Calculated properties

Crystal & Space group & Theory & Remark & Result \\
\hline
ordered Mg$_{0.125}$Cd$_{0.875}$Te & F-43m & r2SCAN+rVV10 and r2SCAN & signs depend on the cell's orientation & piezoelectric stress coefficient (e14) 0.10 C/m² \\
K$_3$SbS$_4$ & Cmc2$_1$ & r2SCAN+rVV10 and r2SCAN & signs depend on the cell's orientation & piezoelectric stress coefficient (e15) -0.44 C/m²; piezoelectric stress coefficient (e24) 0.22 C/m²; piezoelectric stress coefficient (e31) -0.31 C/m²; piezoelectric stress coefficient (e32) 0.14 C/m²; piezoelectric stress coefficient (e33) 0.04 C/m² \\
Ag$_2$In$_2$GeS$_6$ & Cc & r²SCAN & signs depend on the cell's orientation & piezoelectric stress coefficient (e31) 0.02 C/m²; piezoelectric stress coefficient (e32) 0.06 C/m²; piezoelectric stress coefficient (e33) -0.37 C/m²; piezoelectric stress coefficient (e35) -0.12 C/m² \\
LiSrB3S6 & Cc & r²SCAN & signs depend on the cell's orientation & piezoelectric stress coefficient (e11) 0.08 C/m²; piezoelectric stress coefficient (e12) -0.21 C/m²; piezoelectric stress coefficient (e13) 0.00 C/m²; piezoelectric stress coefficient (e15) 0.00 C/m²; piezoelectric stress coefficient (e24) 0.02 C/m²; piezoelectric stress coefficient (e26) -0.11 C/m² \\
CsAsF$_4$ & P2$_1$ & r²SCAN & signs depend on the cell's orientation & piezoelectric stress coefficient (e14) -0.01 C/m²; piezoelectric stress coefficient (e16) -0.10 C/m²; piezoelectric stress coefficient (e21) -0.16 C/m²; piezoelectric stress coefficient (e22) -0.23 C/m²; piezoelectric stress coefficient (e23) 0.13 C/m²; piezoelectric stress coefficient (e25) -0.02 C/m² \\
Sr$_4$GeP$_4$ & P-43n & r2SCAN+rVV10 and r2SCAN & signs depend on the cell's orientation & piezoelectric stress coefficient (e14) 0.07 C/m² \\
C$_3$H$_5$NO$_2$SZn & P2$_1$2$_1$2$_1$ & r2SCAN+rVV10 and r2SCAN & signs depend on the cell's orientation & piezoelectric stress coefficient (e14) 0.14 C/m²; piezoelectric stress coefficient (e25) -0.01 C/m²; piezoelectric stress coefficient (e36) -0.11 C/m² \\
Er$_3$CuSiS$_7$ & P6$_3$ & r²SCAN & signs depend on the cell's orientation & piezoelectric stress coefficient (e14) -0.08 C/m²; piezoelectric stress coefficient (e15) -0.32 C/m²; piezoelectric stress coefficient (e31) -0.39 C/m²; piezoelectric stress coefficient (e33) 1.77 C/m² \\
AgPd(BF$_4$)F$_2$ & P1 & r²SCAN & signs depend on the cell's orientation & piezoelectric stress coefficient (e31) 0.19 C/m²; piezoelectric stress coefficient (e32) 0.14 C/m²; piezoelectric stress coefficient (e33) 0.03 C/m²; piezoelectric stress coefficient (e34) -0.17 C/m²; piezoelectric stress coefficient (e35) 0.04 C/m²; piezoelectric stress coefficient (e36) 0.00 C/m² \\
BeSiSb$_2$ & I-42d & r2SCAN+rVV10 and r2SCAN & signs depend on the cell's orientation & piezoelectric stress coefficient (e14) -0.09 C/m²; piezoelectric stress coefficient (e36) -0.08 C/m² \\
KCoPO$_4$·H$_2$O & Pc & r2SCAN+U and HSE06 & signs depend on the cell's orientation & piezoelectric stress coefficient (e31) 0.17 C/m²; piezoelectric stress coefficient (e32) -0.04 C/m²; piezoelectric stress coefficient (e33) -0.16 C/m²; piezoelectric stress coefficient (e35) -0.01 C/m² \\
CdC7H2O6·3H2O & P1 & r²SCAN & signs depend on the cell's orientation & piezoelectric stress coefficient (e21) 0.06 C/m²; piezoelectric stress coefficient (e22) 0.09 C/m²; piezoelectric stress coefficient (e23) -0.07 C/m²; piezoelectric stress coefficient (e24) 0.04 C/m²; piezoelectric stress coefficient (e25) -0.03 C/m²; piezoelectric stress coefficient (e26) -0.01 C/m² \\